Simulation summary

[PBEsol + a Boltzmann size-effect model] PdCd in P4/mmm, averaged over orientations, single crystal with fully diffuse surfaces (remark: not checked against measurements; its bulk resistivity comes from a calculation that missed its lab check): ρ_film (5 nm, 295 K) = 14.5 μΩ cm, ρ_film (10 nm, 295 K) = 9.41 μΩ cm, ρ_film (20 nm, 295 K) = 6.54 μΩ cm, ρ_film (50 nm, 295 K) = 4.64 μΩ cm
[r²SCAN + a Boltzmann size-effect model] Al3Ni in Pnma, (001) top surface, current along [100], single crystal with fully diffuse surfaces (remark: not checked against measurements; its bulk resistivity comes from a calculation that missed its lab check): ρ_film (5 nm, 295 K) = 29.1 μΩ cm, ρ_film (10 nm, 295 K) = 22.1 μΩ cm, ρ_film (20 nm, 295 K) = 18.1 μΩ cm
[r²SCAN + a Boltzmann size-effect model] SrCu2Si2 in I4/mmm, (100) top surface, current along [010], single crystal with fully diffuse surfaces (remark: not checked against measurements; its bulk resistivity comes from a calculation that missed its lab check): ρ_film (5 nm, 295 K) = 25.5 μΩ cm, ρ_film (10 nm, 295 K) = 18.7 μΩ cm, ρ_film (20 nm, 295 K) = 15.0 μΩ cm
[r²SCAN + a Boltzmann size-effect model] L10 PtZn, (110) top surface, current in that plane and perpendicular to [001], single crystal with fully diffuse surfaces (remark: not checked against measurements; its bulk resistivity comes from a calculation that missed its lab check): ρ_film (5 nm, 295 K) = 11.0 μΩ cm, ρ_film (10 nm, 295 K) = 7.71 μΩ cm, ρ_film (20 nm, 295 K) = 5.76 μΩ cm
[r²SCAN + a Boltzmann size-effect model] YPd in Cmcm, (011) top surface, current along [100], single crystal with fully diffuse surfaces (remark: not checked against measurements; its bulk resistivity comes from a calculation that missed its lab check): ρ_film (5 nm, 295 K) = 22.9 μΩ cm, ρ_film (10 nm, 295 K) = 19.0 μΩ cm, ρ_film (20 nm, 295 K) = 17.0 μΩ cm
[r²SCAN + a Boltzmann size-effect model] C54 TiSi2, (011) top surface, current in that plane and perpendicular to [100], single crystal with fully diffuse surfaces, with a the shortest axis and c the longest (remark: not checked against measurements; its bulk resistivity comes from a calculation that missed its lab check): ρ_film (5 nm, 295 K) = 28.5 μΩ cm, ρ_film (10 nm, 295 K) = 20.4 μΩ cm, ρ_film (20 nm, 295 K) = 15.8 μΩ cm
[r²SCAN + SOC + a Boltzmann size-effect model] Rh2P in Fm-3m, averaged over orientations, single crystal with fully diffuse surfaces (remark: not checked against measurements; its bulk resistivity comes from a calculation that missed its lab check): ρ_film (5 nm, 295 K) = 12.1 μΩ cm, ρ_film (10 nm, 295 K) = 8.33 μΩ cm, ρ_film (20 nm, 295 K) = 6.21 μΩ cm, ρ_film (50 nm, 295 K) = 4.82 μΩ cm
[r²SCAN + a Boltzmann size-effect model] orthorhombic ScRuSi, (011) top surface, current in that plane and perpendicular to [100], single crystal with fully diffuse surfaces (remark: not checked against measurements; its bulk resistivity comes from a calculation that missed its lab check): ρ_film (5 nm, 295 K) = 76.7 μΩ cm, ρ_film (10 nm, 295 K) = 69.1 μΩ cm, ρ_film (20 nm, 295 K) = 65.6 μΩ cm
[r²SCAN + a Boltzmann size-effect model] LiPd in P-6m2, (10-10) top surface, current along [-12-10], single crystal with fully diffuse surfaces (remark: not checked against measurements; its bulk resistivity comes from a calculation that missed its lab check): ρ_film (5 nm, 295 K) = 7.36 μΩ cm, ρ_film (10 nm, 295 K) = 5.16 μΩ cm, ρ_film (20 nm, 295 K) = 3.91 μΩ cm
[r²SCAN + SOC + a Boltzmann size-effect model] Li2RhAl in F-43m, averaged over orientations, single crystal with fully diffuse surfaces (remark: not checked against measurements; its bulk resistivity comes from a calculation that missed its lab check): ρ_film (5 nm, 295 K) = 16.4 μΩ cm, ρ_film (10 nm, 295 K) = 12.1 μΩ cm, ρ_film (20 nm, 295 K) = 9.75 μΩ cm, ρ_film (50 nm, 295 K) = 8.35 μΩ cm
[r²SCAN + SOC + a Boltzmann size-effect model] CsCl-type RuSi in Pm-3m, averaged over orientations, single crystal with fully diffuse surfaces (remark: not checked against measurements; its bulk resistivity comes from a calculation that missed its lab check): ρ_film (5 nm, 295 K) = 19.3 μΩ cm, ρ_film (10 nm, 295 K) = 12.7 μΩ cm, ρ_film (20 nm, 295 K) = 8.97 μΩ cm, ρ_film (50 nm, 295 K) = 6.38 μΩ cm
[r²SCAN + a Boltzmann size-effect model] MoIr3 in P63/mmc, averaged over orientations, single crystal with fully diffuse surfaces (remark: not checked against measurements; its bulk resistivity comes from a calculation that missed its lab check): ρ_film (5 nm, 295 K) = 24.3 μΩ cm, ρ_film (10 nm, 295 K) = 19.5 μΩ cm, ρ_film (20 nm, 295 K) = 17.0 μΩ cm, ρ_film (50 nm, 295 K) = 15.6 μΩ cm